Computed values

Crystal, System, Method, Remark, Transition level above valence band of amorphous In2O3 (0/-1) [eV]
Mg-on-In substitutional defect near the amorphous HfO2/amorphous In2O3 heterointerface, at a depth of 3.0 Å in amorphous In2O3 from interface 1, HSE06, one site in one model; a metastable level; the glass itself may hold the carrier; this method missed its lab check, 0.82